formula & symmetry & method & remark & alloy formation enthalpy from the P4/nmm parent compounds MgZrZn and CdZrZn [meV/atom] \\
\hline
MgCd3Zr4Zn4 & I4mm & AM05 & doubtful: it includes the strain energy of another functional's geometry & -16.14 \\